Compound  Space group  Theory  Computed band gap [eV]
Mo3MnC2  Pc, #7  r2SCAN  0.00
BaNi2Cu2Au2ZnSn2  P2_1/m, #11  r2SCAN  0.00